Relaxed structures from a DFT study of interstitial C near the interface of amorphous HfO2 on amorphous InGaZn4O7

They can include metastable forms and reference structures, such as a clean host or a free molecule. Learned potentials proposed many of the starting structures, and made any amorphous part.

A periodic cell (CGa11Hf40In11O157Zn44, charge +2), relaxed in r2SCAN:
264
Lattice="11 0 0 0 11 0 0 0 26.5684" pbc="T T T"
O 4.348 8.731 0.066
O 2.934 6.557 0.609
O 10.966 7.188 0.59
In 1.415 2.639 0.801
O 6.761 8.946 0.901
O 9.751 9.525 0.96
Zn 7.303 7.106 1.11
Zn 0.13 10.864 1.07
O 6.141 5.547 1.349
O 5.378 0.088 1.39
Zn 5.973 1.947 1.448
O 1.31 4.583 1.449
Zn 2.858 8.44 1.352
In 7.959 10.525 1.544
Zn 3.476 0.341 1.584
Zn 4.363 6.016 1.891
O 10.836 1.661 1.98
O 1.845 10.018 1.976
O 7.801 1.49 2.162
Zn 10.169 7.933 2.217
O 2.622 1.909 2.374
Zn 5.496 9.287 2.459
O 8.872 4.16 2.59
Ga 9.252 2.398 2.709
Zn 6.9 4.444 2.734
O 4.278 7.843 2.739
O 5.485 3.191 2.833
O 8.417 7.209 2.837
Zn 1.501 5.236 3.211
O 3.458 5.474 3.611
O 7.061 10 3.563
Zn 0.891 1.946 3.653
O 0.072 6.456 3.703
O 4.032 10.538 3.677
In 3.695 3.186 3.757
Ga 2.305 10.096 3.849
O 10.257 9.123 3.96
In 9.083 5.615 4.084
Zn 8.201 8.621 4.31
Zn 5.7 0.194 4.41
O 1.685 3.555 4.386
Ga 3.722 7.188 4.407
O 2.14 8.309 4.394
O 9.84 1.894 4.459
O 7.147 4.837 4.685
Zn 10.023 10.942 4.682
O 1.167 0.307 4.827
Ga 0.398 7.881 4.843
O 4.906 1.968 5.124
Zn 6.286 3.282 5.421
O 5.034 7.4 5.667
Zn 0.954 4.597 5.923
O 9.935 4.951 5.913
O 7.932 7.457 5.884
Zn 9.503 3.019 6.098
Zn 6.419 6.003 6.11
O 8.898 10.431 6.156
O 6.074 10.713 6.354
Ga 1.203 1.173 6.531
O 2.139 5.98 6.474
O 10.949 7.867 6.598
Zn 6.43 8.717 6.554
O 3.106 9.154 6.594
O 7.7 2.417 6.738
Zn 4.638 1.09 6.817
O 0.461 2.846 6.855
O 5.287 4.478 6.865
Ga 7.675 0.526 6.968
C 4.077 8.791 7.072
O 2.815 0.719 7.299
In 9.328 6.582 7.364
Zn 10.152 9.537 7.4
Zn 3.627 5.251 7.478
O 0.123 0.23 7.694
Zn 1.521 7.201 7.935
O 7.606 5.453 8.006
In 6.516 3.602 8.418
O 6.536 8.251 8.432
O 5.15 1.951 8.493
Zn 0.651 3.875 8.648
O 10.861 5.707 8.672
Ga 2.468 10.496 8.707
O 7.646 0.261 8.774
O 9.423 8.38 8.814
O 1.419 9.012 8.822
O 2.591 4.091 8.91
O 3.432 6.839 8.891
Zn 3.331 2.367 9.307
Zn 4.676 8.339 9.292
Ga 0.128 1.005 9.38
O 4.109 10.22 9.61
Zn 5.698 0.511 9.669
In 6.751 6.407 9.678
O 10.588 2.675 9.753
O 1.946 0.894 9.86
In 7.728 9.337 9.878
O 5.344 4.837 10.034
O 7.358 3.108 10.401
Ga 10.349 5.926 10.441
In 10.941 8.983 10.387
O 10.078 10.919 10.381
Zn 8.227 1.34 10.464
In 3.316 5.481 10.493
O 5.994 7.978 10.845
O 8.496 6.125 10.858
O 0.593 7.125 11.041
O 4.118 2.029 11.082
O 6.877 10.969 11.127
Zn 5.61 3.321 11.414
Zn 8.461 4.253 11.607
O 8.974 8.896 11.557
In 3.362 10.967 11.617
Zn 10.791 2.628 11.749
O 10.459 4.554 11.684
O 1.603 9.783 11.881
O 2.296 4.557 12.079
O 3.729 6.844 12.161
Zn 2.097 7.94 12.17
O 9.088 1.62 12.297
Zn 9.443 10.671 12.3
Zn 2.757 2.648 12.428
Zn 8.343 7.382 12.563
Ga 5.178 7.939 12.58
O 4.741 9.734 12.627
O 1.017 1.807 12.964
Zn 6.402 10.779 13.001
Zn 0.563 5.441 13.082
O 5.145 4.008 13.179
O 6.588 7.038 13.401
O 3.706 0.933 13.509
O 8.186 4.106 13.525
Zn 3.483 5.128 13.622
Zn 1.059 10.878 13.723
O 6.546 1.628 13.795
O 9.601 6.64 13.848
O 1.406 7.108 13.763
Ga 8.281 2.281 13.888
Zn 6.491 5.101 13.946
O 10.243 9.969 13.908
Zn 10.766 8.109 14.348
O 7.205 9.595 14.319
O 2.957 3.208 14.403
O 10.934 4.241 14.613
Hf 4.813 2.247 14.704
O 4.558 8.201 14.735
Zn 4.107 10.255 14.655
O 2.2 9.718 14.86
Hf 1.144 2.682 14.999
O 9.34 1.518 15.187
Hf 9.276 5.236 15.303
Hf 2.607 7.709 15.396
Hf 8.793 10.299 15.426
O 3.111 5.75 15.452
Hf 6.549 7.848 15.535
O 0.999 0.847 15.629
O 7.264 5.885 15.588
O 4.788 0.686 16.036
O 5.099 3.769 16.061
O 0.678 7.917 16.15
O 8.519 8.312 16.11
O 8.18 3.734 16.188
O 7.576 0.444 16.583
O 10.287 9.965 16.703
O 1.845 3.302 16.819
Hf 1.345 10.246 16.881
O 5.399 6.569 17.016
O 5.921 9.098 17.039
Hf 3.381 4.647 17.141
O 9.794 5.979 17.073
Hf 8.752 2.077 17.22
O 2.947 8.776 17.15
Hf 6.604 4.719 17.353
Hf 10.171 7.955 17.499
Hf 5.862 0.067 17.68
O 10.258 3.491 18.049
O 1.952 0.666 18.118
Hf 4.492 7.935 18.175
O 10.157 1.013 18.314
O 7.266 2.874 18.329
O 2.973 6.248 18.349
Hf 0.917 2.281 18.514
O 4.902 4.299 18.504
O 7.699 5.85 18.735
O 0.486 9.254 18.665
O 8.801 8.645 18.914
O 4.717 9.898 18.982
O 7.47 0.274 19.053
O 5.124 1.513 19.232
O 2.314 3.815 19.218
Hf 9.592 5.097 19.152
O 0.183 6.651 19.189
Hf 9.33 10.602 19.57
O 5.595 7.375 19.831
Hf 4.196 3.263 20.083
Hf 1.808 5.679 20.068
Hf 7.653 7.604 20.206
Hf 7.203 2.002 20.321
O 8.643 3.634 20.384
O 0.609 2.012 20.52
Hf 1.133 8.89 20.469
Hf 4.396 0.007 20.582
O 2.694 7.551 20.691
O 2.43 10.388 20.676
O 10.923 4.655 20.777
O 8.97 1.126 20.864
O 8.967 6.367 20.933
O 10.845 10.382 21.041
O 5.899 3.445 21.125
O 3.361 1.728 21.171
O 3.531 4.971 21.249
O 8.339 9.484 21.266
O 6.176 0.539 21.495
Hf 9.986 2.754 21.566
Hf 4.686 7.341 21.682
O 4.795 9.405 21.822
Hf 1.616 0.849 21.885
O 6.751 7.865 22.111
O 10.946 7.942 22.052
O 1.374 5.89 22.361
Hf 10.189 5.892 22.452
Hf 6.71 9.92 22.578
O 7.857 2.561 22.688
O 5.665 5.878 22.766
O 1.659 3.082 22.882
Hf 9.944 9.886 22.868
O 10.859 1.121 23.036
Hf 6.494 4.063 22.991
O 1.444 9.718 22.995
Hf 2.848 4.558 23.143
O 10.278 3.937 23.246
O 3.569 7.487 23.385
O 8.252 5.482 23.457
Hf 1.524 7.679 23.466
O 8.285 10.904 23.484
O 2.6 0.866 23.748
O 4.567 3.476 23.665
O 8.837 8.292 23.802
Hf 7.118 7.083 24.116
O 5.651 0.721 24.425
O 6.098 8.931 24.434
Hf 0.397 2.547 24.514
O 10.953 6.761 24.535
Hf 7.754 1.488 24.602
O 2.451 5.752 24.794
O 10.715 9.771 24.817
Hf 4.039 1.93 24.948
Zn 9.048 4.203 24.943
Hf 1.777 10.47 24.944
O 7.105 3.561 24.992
O 9.486 2.151 25.184
O 5.607 6.207 25.342
O 2.079 8.488 25.316
Hf 3.915 7.232 25.425
O 2.28 3.002 25.479
Hf 9.833 8.147 25.673
O 10.905 4.188 25.787
O 8.206 6.992 25.937
O 3.528 0.146 26.036
Hf 5.615 10.232 25.998
O 0.824 0.9 26.095
O 7.437 0.244 26.189
Zn 5.875 4.455 26.257
Hf 1.067 5.731 26.36
O 4.963 2.75 26.541

A periodic cell (CGa11Hf40In11O157Zn44, charge +3, net moment 1 μB), relaxed in r2SCAN:
264
Lattice="11 0 0 0 11 0 0 0 26.5684" pbc="T T T"
O 4.276 8.697 0.121
O 2.874 6.527 0.617
O 10.939 7.172 0.554
In 1.319 2.596 0.778
O 6.643 8.909 0.978
O 9.677 9.491 0.953
Zn 7.217 7.083 1.061
Zn 0.056 10.825 1.069
O 5.276 0.055 1.417
O 1.211 4.537 1.402
O 6.071 5.537 1.352
Zn 2.772 8.391 1.382
Zn 3.375 0.318 1.492
Zn 5.909 1.903 1.454
In 7.873 10.467 1.573
Zn 4.316 6.041 1.92
O 10.745 1.61 1.996
O 1.806 9.994 2.017
Zn 10.109 7.901 2.153
O 7.705 1.411 2.257
O 2.548 1.864 2.35
Zn 5.326 9.263 2.537
O 8.827 4.091 2.579
Ga 9.168 2.324 2.748
Zn 6.861 4.451 2.725
O 5.456 3.19 2.813
O 8.389 7.123 2.786
O 4.086 7.785 2.9
Zn 1.401 5.159 3.139
Zn 0.819 1.905 3.63
O 3.371 5.367 3.557
O 0.076 6.515 3.64
O 6.968 9.936 3.589
In 3.645 3.126 3.705
O 4.036 10.537 3.783
Ga 2.298 10.152 3.878
In 9.124 5.557 4.016
O 10.083 9.145 3.955
Zn 8.073 8.498 4.179
O 1.611 3.523 4.336
Zn 5.716 0.237 4.438
O 9.753 1.869 4.521
Ga 3.289 7.001 4.477
O 2.019 8.439 4.58
O 7.163 4.909 4.678
O 1.094 0.317 4.825
Ga 0.255 7.965 4.793
Zn 9.901 10.923 4.758
O 4.892 2.058 5.134
Zn 6.251 3.375 5.399
O 4.618 7.697 5.768
Zn 1.026 4.647 5.866
O 10.006 5.031 5.871
O 7.922 7.512 5.907
Zn 9.577 3.102 6.113
O 2.347 6.067 6.162
Zn 6.686 6.013 6.262
O 8.831 10.389 6.313
O 6.224 10.932 6.362
Ga 1.209 1.234 6.497
O 0.009 7.88 6.592
C 3.896 8.384 6.552
Zn 7.082 9.129 6.724
Zn 4.68 1.126 6.814
O 7.764 2.601 6.786
O 0.532 2.945 6.833
O 5.368 4.648 6.85
Ga 7.775 0.749 7.046
O 2.836 0.733 7.171
O 4.137 9.382 7.194
In 9.446 6.616 7.407
Zn 3.671 5.288 7.489
Zn 10.306 9.591 7.461
O 0.027 0.393 7.628
Zn 1.844 7.504 7.617
O 7.679 5.537 8.037
In 6.544 3.687 8.447
O 6.575 8.389 8.432
O 5.173 2.04 8.48
O 1.456 9.159 8.643
Ga 2.661 10.535 8.604
Zn 0.669 3.879 8.653
O 10.815 5.627 8.682
O 7.713 0.399 8.832
O 2.628 4.184 8.843
O 3.506 6.938 8.798
O 9.47 8.422 8.803
Zn 3.36 2.456 9.313
Ga 0.207 1.018 9.368
Zn 4.755 8.432 9.369
Zn 5.735 0.637 9.723
In 6.817 6.49 9.712
O 4.188 10.296 9.676
O 2.037 0.932 9.754
O 10.648 2.678 9.776
In 7.796 9.43 9.926
O 5.363 4.937 10
In 0.042 8.999 10.347
O 7.373 3.203 10.423
Ga 10.409 5.946 10.445
O 10.178 10.913 10.366
Zn 8.259 1.441 10.502
In 3.308 5.589 10.455
O 8.556 6.178 10.872
O 0.717 7.138 10.935
O 6.063 8.047 10.871
O 4.167 2.091 11.062
O 6.924 0.03 11.153
Zn 5.619 3.423 11.413
In 3.388 0.01 11.61
Zn 8.499 4.326 11.639
O 9.053 8.92 11.556
O 10.502 4.591 11.703
Zn 10.832 2.664 11.756
O 1.637 9.81 11.826
O 2.348 4.594 12.04
O 3.768 6.912 12.105
Zn 2.133 7.985 12.173
O 9.133 1.65 12.296
Zn 9.529 10.703 12.282
Zn 2.79 2.686 12.423
Zn 8.383 7.435 12.581
Ga 5.208 7.983 12.621
O 4.77 9.781 12.637
O 1.054 1.828 12.955
Zn 6.435 10.813 13.02
Zn 0.577 5.461 13.115
O 5.164 4.053 13.185
O 6.629 7.057 13.395
O 3.719 0.98 13.485
O 8.21 4.13 13.538
Zn 3.498 5.148 13.613
O 1.425 7.13 13.733
Zn 1.081 10.916 13.732
O 6.569 1.661 13.801
Ga 8.305 2.304 13.888
O 9.631 6.655 13.857
O 10.274 9.995 13.909
Zn 6.515 5.129 13.958
Zn 10.784 8.135 14.35
O 7.23 9.605 14.316
O 2.971 3.241 14.397
O 10.946 4.255 14.622
Zn 4.122 10.28 14.636
Hf 4.83 2.273 14.702
O 4.583 8.199 14.695
O 2.221 9.731 14.828
Hf 1.167 2.704 15.004
O 9.349 1.528 15.187
Hf 9.288 5.255 15.318
O 3.111 5.767 15.439
Hf 2.622 7.726 15.379
Hf 8.814 10.317 15.427
Hf 6.572 7.865 15.539
O 1.023 0.865 15.622
O 7.279 5.906 15.601
O 4.794 0.695 16.013
O 5.103 3.787 16.057
O 0.695 7.909 16.133
O 8.537 8.328 16.115
O 8.183 3.751 16.189
O 7.586 0.443 16.591
O 10.315 9.973 16.694
O 1.851 3.323 16.822
Hf 1.368 10.259 16.878
O 5.385 6.568 17.007
O 5.925 9.101 17.036
Hf 3.381 4.676 17.14
O 9.803 5.99 17.09
O 2.969 8.79 17.118
Hf 8.747 2.091 17.216
Hf 6.598 4.723 17.355
Hf 10.193 7.967 17.5
Hf 5.854 0.07 17.674
O 1.948 0.683 18.117
O 10.245 3.498 18.053
Hf 4.489 7.934 18.17
O 10.135 1.016 18.317
O 7.247 2.865 18.32
O 2.964 6.264 18.359
Hf 0.903 2.292 18.515
O 4.888 4.301 18.504
O 0.535 9.241 18.631
O 7.683 5.855 18.731
O 8.82 8.641 18.928
O 4.7 9.9 18.966
O 7.431 0.259 19.062
O 5.103 1.514 19.229
O 2.29 3.819 19.23
Hf 9.57 5.106 19.157
O 0.172 6.671 19.212
Hf 9.293 10.611 19.565
O 5.58 7.382 19.833
Hf 4.173 3.257 20.076
Hf 1.782 5.675 20.081
Hf 7.636 7.619 20.216
Hf 7.167 1.996 20.318
O 8.61 3.627 20.381
O 0.579 2.005 20.512
Hf 1.101 8.872 20.457
Hf 4.365 10.997 20.571
O 2.658 7.542 20.728
O 2.4 10.375 20.663
O 10.892 4.652 20.774
O 8.932 1.117 20.871
O 8.928 6.36 20.942
O 10.808 10.361 21.02
O 5.87 3.434 21.128
O 3.331 1.719 21.162
O 3.52 4.976 21.249
O 8.293 9.485 21.273
O 6.139 0.53 21.496
Hf 9.956 2.744 21.554
Hf 4.657 7.322 21.68
O 4.751 9.395 21.82
Hf 1.586 0.835 21.867
O 10.913 7.923 22.042
O 6.711 7.867 22.122
O 1.347 5.865 22.357
Hf 10.154 5.882 22.457
Hf 6.648 9.921 22.598
O 7.822 2.538 22.706
O 5.647 5.863 22.771
Hf 9.895 9.868 22.843
O 1.633 3.071 22.869
O 10.825 1.1 23.018
Hf 6.468 4.039 22.998
O 1.409 9.699 22.976
Hf 2.827 4.543 23.132
O 10.246 3.913 23.234
O 3.552 7.463 23.391
Hf 1.509 7.664 23.434
O 8.22 5.454 23.471
O 8.241 10.873 23.509
O 2.547 0.851 23.741
O 4.537 3.452 23.666
O 8.807 8.254 23.777
Hf 7.07 7.06 24.103
O 5.606 0.673 24.418
Hf 0.361 2.528 24.485
O 10.93 6.736 24.512
O 6.038 8.899 24.467
Hf 7.711 1.46 24.62
O 2.435 5.723 24.791
O 10.667 9.758 24.802
Hf 3.996 1.903 24.927
Zn 9.004 4.164 24.935
Hf 1.721 10.442 24.923
O 7.062 3.532 25.009
O 9.455 2.111 25.179
O 2.041 8.466 25.293
O 5.566 6.183 25.351
Hf 3.875 7.213 25.436
O 2.23 2.961 25.475
Hf 9.8 8.124 25.635
O 10.858 4.163 25.758
O 8.158 7.005 25.931
O 3.481 0.104 26.011
Hf 5.547 10.2 26.021
O 0.781 0.853 26.116
O 7.358 0.231 26.232
Zn 5.805 4.422 26.258
Hf 1.024 5.706 26.315
O 4.912 2.705 26.535

A periodic cell (CGa11Hf40In11O157Zn44, charge +3, net moment 1 μB), relaxed in r2SCAN:
264
Lattice="11 0 0 0 11 0 0 0 26.5684" pbc="T T T"
O 4.4 8.653 0.065
O 2.935 6.536 0.581
O 10.962 7.192 0.586
In 1.409 2.695 0.71
O 6.788 8.977 0.857
O 9.702 9.556 0.932
Zn 0.061 10.933 0.978
Zn 7.335 7.115 1.105
Zn 2.765 8.444 1.218
O 1.817 10.066 1.208
O 6.141 5.567 1.332
Zn 5.893 1.841 1.374
O 1.327 4.613 1.437
O 5.185 0.008 1.457
In 7.952 10.551 1.548
Zn 3.287 0.195 1.85
Zn 4.357 6.04 1.812
O 10.755 1.721 1.926
Zn 10.174 8.007 2.199
O 7.716 1.474 2.26
O 2.538 1.953 2.328
Zn 5.501 9.205 2.357
O 8.831 4.222 2.595
Ga 9.18 2.449 2.691
O 5.428 3.167 2.693
Zn 6.855 4.406 2.72
O 8.421 7.305 2.804
O 4.18 7.895 2.753
Zn 1.497 5.261 3.199
Zn 0.825 2.06 3.557
O 3.524 5.43 3.569
O 6.981 9.973 3.554
In 3.668 3.187 3.67
O 0.122 6.54 3.679
O 3.872 10.807 3.808
O 10.354 9.216 3.93
In 9.012 5.718 4.103
Zn 5.715 0.288 4.284
O 9.74 1.952 4.449
O 1.667 3.611 4.376
Ga 4 7.026 4.378
Zn 8.119 8.654 4.376
Zn 9.989 0.013 4.635
O 7.092 4.825 4.668
Ga 0.316 7.923 4.845
O 1.019 0.612 4.92
O 2.349 7.964 4.964
O 4.879 2.046 5.095
Ga 2.638 10.733 5.068
Zn 6.24 3.338 5.454
O 5.287 7.374 5.58
O 8.251 7.233 5.687
C 2.655 8.943 5.81
Zn 0.919 4.603 5.915
O 9.945 4.945 5.866
Zn 9.401 3.081 6.054
O 8.833 10.413 6.079
Zn 6.588 6.017 6.188
O 5.965 10.787 6.319
Ga 1.007 1.327 6.643
O 0.012 7.936 6.62
Zn 5.905 8.864 6.606
O 2.092 5.822 6.708
Zn 4.642 1.249 6.817
O 7.648 2.405 6.766
O 2.766 0.544 6.937
Ga 7.628 0.502 6.931
O 5.318 4.486 6.939
O 3.195 8.719 6.898
O 0.364 2.961 6.978
In 9.424 6.559 7.349
Zn 10.067 9.546 7.361
Zn 3.651 5.182 7.574
O 0.031 0.238 7.727
O 7.632 5.478 7.992
Zn 1.651 7.223 7.983
In 6.542 3.587 8.449
O 6.375 8.269 8.358
O 5.1 1.956 8.522
Ga 2.554 10.37 8.527
O 7.619 0.221 8.738
Zn 0.662 3.937 8.73
O 10.811 5.71 8.74
O 9.357 8.396 8.796
O 1.407 8.996 8.86
O 2.6 4.088 9.032
O 3.472 6.809 8.994
Ga 0.191 0.982 9.424
Zn 3.336 2.389 9.39
Zn 4.624 8.292 9.407
O 4.146 10.186 9.521
Zn 5.716 0.478 9.618
O 2.047 0.841 9.623
In 6.734 6.399 9.645
O 10.681 2.651 9.828
In 7.675 9.312 9.864
O 5.378 4.813 10.082
O 7.378 3.064 10.401
In 10.895 8.978 10.357
O 10.1 10.935 10.419
Zn 8.264 1.299 10.459
Ga 10.313 5.939 10.491
In 3.349 5.457 10.579
O 8.455 6.116 10.873
O 6.049 7.973 10.851
O 4.116 2.01 11.128
O 0.54 7.156 11.098
O 6.874 10.97 11.105
Zn 5.639 3.288 11.451
Zn 8.447 4.242 11.615
O 8.953 8.908 11.558
In 3.383 10.957 11.578
O 10.441 4.562 11.721
Zn 10.785 2.636 11.798
O 1.614 9.827 11.888
O 2.292 4.563 12.156
O 3.717 6.886 12.181
Zn 2.067 7.965 12.18
O 9.085 1.611 12.315
Zn 9.451 10.661 12.325
Zn 2.768 2.64 12.475
Zn 8.322 7.376 12.547
Ga 5.184 7.942 12.598
O 4.756 9.734 12.595
O 1.023 1.799 12.993
Zn 6.397 10.798 12.981
Zn 0.573 5.455 13.098
O 5.137 4.016 13.193
O 6.582 7.046 13.427
O 3.722 0.929 13.508
O 8.17 4.108 13.535
Zn 3.479 5.11 13.692
Zn 1.08 10.879 13.721
O 6.536 1.636 13.778
O 9.579 6.637 13.843
O 1.378 7.146 13.795
Ga 8.271 2.282 13.889
Zn 6.481 5.106 13.975
O 10.24 9.998 13.963
Zn 10.706 8.118 14.343
O 7.186 9.617 14.331
O 2.958 3.193 14.441
O 10.93 4.239 14.614
Hf 4.814 2.248 14.725
O 4.558 8.22 14.74
Zn 4.124 10.278 14.65
O 2.224 9.766 14.879
Hf 1.131 2.678 15.011
O 9.332 1.525 15.19
Hf 9.274 5.232 15.291
Hf 2.611 7.754 15.388
Hf 8.749 10.326 15.428
O 3.083 5.787 15.484
O 7.282 5.904 15.611
Hf 6.561 7.86 15.552
O 0.973 0.861 15.685
O 4.77 0.693 16.048
O 5.104 3.79 16.061
O 0.617 8.113 16.14
O 8.588 8.346 16.102
O 8.179 3.732 16.191
O 7.517 0.485 16.531
O 1.838 3.337 16.817
O 10.199 10.121 16.896
Hf 1.362 10.253 16.904
O 5.393 6.571 17.013
O 5.94 9.097 17.047
O 9.852 5.937 17.068
O 2.946 8.767 17.15
Hf 8.713 2.077 17.209
Hf 3.388 4.674 17.172
Hf 6.604 4.731 17.371
Hf 10.211 7.894 17.573
Hf 5.842 0.074 17.689
O 2.03 0.649 18.137
O 10.228 3.362 18.114
O 10.214 0.902 18.206
Hf 4.494 7.925 18.19
O 7.271 2.904 18.34
O 2.983 6.261 18.386
Hf 1.003 2.279 18.487
O 4.908 4.307 18.517
O 7.718 5.853 18.729
O 0.545 9.2 18.661
O 8.808 8.603 18.916
O 7.504 0.298 18.989
O 4.706 9.89 18.975
O 5.126 1.508 19.217
O 2.335 3.809 19.199
Hf 9.581 5.07 19.186
O 0.174 6.631 19.182
Hf 9.3 10.542 19.6
O 5.613 7.384 19.834
Hf 4.209 3.255 20.104
Hf 1.812 5.651 20.122
Hf 7.66 7.609 20.248
Hf 7.219 2.016 20.324
O 8.649 3.663 20.417
O 0.628 1.973 20.457
Hf 1.15 8.873 20.487
Hf 4.4 0.002 20.58
O 2.699 7.53 20.729
O 2.441 10.362 20.7
O 9.02 1.169 20.758
O 10.95 4.638 20.762
O 8.981 6.36 20.939
O 10.85 10.359 21.037
O 5.922 3.461 21.096
O 3.376 1.707 21.19
O 8.336 9.514 21.245
O 3.508 4.917 21.268
O 6.207 0.531 21.436
Hf 10.048 2.762 21.552
Hf 4.706 7.361 21.691
O 4.794 9.428 21.838
Hf 1.602 0.826 21.886
O 10.973 7.927 22.045
O 6.763 7.918 22.132
O 1.383 5.857 22.366
Hf 10.187 5.899 22.494
Hf 6.685 9.976 22.63
O 7.842 2.527 22.653
O 5.711 5.887 22.704
O 1.594 3.05 22.768
Hf 9.987 9.871 22.902
O 10.8 1.129 22.955
Hf 6.518 4.068 22.973
O 1.424 9.713 23.054
O 10.274 3.942 23.237
Hf 2.814 4.479 23.174
O 3.607 7.503 23.382
O 8.269 5.482 23.462
Hf 1.564 7.66 23.459
O 8.318 10.88 23.518
O 4.591 3.45 23.582
O 2.439 0.905 23.792
O 8.885 8.266 23.783
Hf 7.137 7.082 24.107
O 5.71 0.645 24.254
Hf 0.437 2.481 24.465
O 10.96 6.743 24.525
O 6.109 8.913 24.453
Hf 7.755 1.496 24.587
Hf 4.067 1.873 24.847
O 2.46 5.754 24.764
Zn 9.092 4.162 24.941
O 10.708 9.797 24.873
O 7.132 3.558 24.966
O 9.504 2.132 25.148
Hf 1.808 10.434 25.073
O 2.358 3.057 25.344
O 5.629 6.144 25.289
O 2.085 8.407 25.307
Hf 3.95 7.193 25.397
Hf 9.843 8.146 25.68
O 3.656 0.072 25.829
O 10.975 4.141 25.776
O 8.205 7.009 25.929
O 0.826 1.008 26.025
Hf 5.582 10.216 25.986
O 7.297 0.396 26.27
Zn 5.889 4.416 26.253
Hf 1.075 5.75 26.331
O 4.989 2.685 26.427
